DFT results

LaScHf2N4 (R-3m), (01-18) surface by r2SCAN -> work function Φ 1.89 eV
orthorhombic SrBaGe3(101) surface (Cmcm, orthorhombic) by r2SCAN -> work function Φ 3.11 eV
In8Bi (P-31m), (2-1-11) surface by r²SCAN+rVV10 -> work function Φ 4.02 eV
tetragonal Pd4Ni(312) surface (I4/m, tetragonal) by r2SCAN -> work function Φ 4.61 eV
tetragonal AlPt5Zr(113) surface (P4/mmm, tetragonal) by PBEsol -> work function Φ 5.01 eV
orthorhombic CoP(100) surface (Pbca, orthorhombic), spin-paired calculation by r2SCAN -> work function Φ 5.28 eV
orthorhombic Ir2Os(021) surface (Cmcm, orthorhombic) by r2SCAN -> work function Φ 5.44 eV
tetragonal AlZnPt2(213) surface (I4/mmm, tetragonal) by r²SCAN+rVV10 -> work function Φ 4.83 eV
trigonal SnPt8(10-10) surface (P-31m, trigonal) by r2SCAN -> work function Φ 5.19 eV
monoclinic ZnIr3Ti2(310) surface (C2/m, monoclinic) by PBEsol -> work function Φ 4.76 eV
monoclinic Al7Ti3(310) surface (C2/m, monoclinic) by r2SCAN -> work function Φ 4.20 eV
monoclinic ZnPt2(001) surface (P2/m, monoclinic) by r2SCAN -> work function Φ 5.55 eV